First-principles data

## Hf1 I6 K2 (space group I4/m, no. 87)
r²SCAN+rVV10 results
total magnetic moment per atom: 0.00 Bohr magnetons per atom

## Cl2 Hf2 O3 (space group C2/m, no. 12)
HSE06 hybrid DFT results
total magnetic moment per atom: 0.00 Bohr magnetons per atom

## La2 Mg1 O6 Zr1 (space group C2/m, no. 12)
r2SCAN meta-GGA results
mass of O$_{2}$ liberated in step 1 per unit mass of starting material: 5.4 %

## Cu1 Li1 Na2 S2 (space group P4/nmm, no. 129)
r2SCAN meta-GGA results
total magnetic moment per atom: 0.00 Bohr magnetons per atom

## Cs2AgPbF6 (space group Fm-3m)
r2SCAN meta-GGA results
formation energy: -2.40 eV/atom

## Cu1 F4 Li1 (space group P2$_{1}$/c, no. 14)
r2SCAN meta-GGA results
D$_{calc}$: 3.69 g/cm^3
energy relative to competing phases: 56 meV/atom
cohesive energy: 3.63 eV/atom

## Cd1 Cs1 Tl3 (space group P4/nmm, no. 129)
r2SCAN meta-GGA results
total magnetic moment per atom: 0.00 Bohr magnetons per atom

## Na1 O1 Rb1 (space group Cmcm, no. 63)
derived from G0W0 from HSE06 results
G₀W₀ quasiparticle gap opening relative to HSE06: 1.19 eV

## Fe2Co5Ga (space group I4/mmm)
GGA-PBE results
volume: 11.6 A^3/atom

## Mn2FeB2 (space group P4/mbm)
r2SCAN meta-GGA results
largest atomic magnetic moment: 2.37 μB
net magnetization: 1.71 T
absolute value of the spin polarization at E$_{F}$: 43 %
energy of the lowest non-ferromagnetic order relative to the ferromagnetic state: 88 meV per magnetic atom

## C2 N2 O2 Zn1 (space group C2/m, no. 12)
r²SCAN+rVV10 results
formation energy: -0.64 eV/atom

## Cr7 Fe5 Li10 O26 (space group P1, no. 1)
r²SCAN+U results
remark: the magnetic order is undecided
total magnetic moment per atom: 0.50 Bohr magnetons per atom